Na6Ge2O7 (space group P-421m) by HSE06 => calculated smallest valence-to-conduction band separation at the same k-point 4.67 eV
LiThFeH5 (space group C2221) by HSE06 => calculated smallest valence-to-conduction band separation at the same k-point 1.21 eV
potassium thorium iodide (K2ThI6) (space group P-31m) by HSE06 => calculated smallest valence-to-conduction band separation at the same k-point 4.35 eV
Cs2PdBr2Cl3 (space group I4/mmm) by HSE06 => calculated smallest valence-to-conduction band separation at the same k-point 1.33 eV, theoretical density 3.62 g/cm3
Ta-Fe-Pt-Sn compound Ta2FePtSn2 (space group P-4m2) by r2SCAN => calculated smallest valence-to-conduction band separation at the same k-point 1.47 eV
magnesium osmium hydride (Mg3OsH6) (space group Cmc21) by HSE06 => calculated smallest valence-to-conduction band separation at the same k-point 2.92 eV
cesium silver gold chloride (Cs2AgAuCl6) (space group I4/mcm) by HSE06 => calculated smallest valence-to-conduction band separation at the same k-point 1.96 eV
LiInSe2 (space group Ibam) by HSE06 => calculated smallest valence-to-conduction band separation at the same k-point 2.50 eV; vs experiment: LiInSe2 (Pna21): band gap = 2.83 eV (298 K)
sodium ferrite (space group P41212) by r²SCAN+U => calculated smallest valence-to-conduction band separation at the same k-point 3.56 eV
Ag2HgSiTe4 (space group I-42m) by HSE06 => calculated smallest valence-to-conduction band separation at the same k-point 0.68 eV
CsHg2Br5 (space group I4/mcm) by HSE06 => calculated smallest valence-to-conduction band separation at the same k-point 2.96 eV
Pb3GeTe4 (space group R-3m) by HSE06 => calculated smallest valence-to-conduction band separation at the same k-point 1.03 eV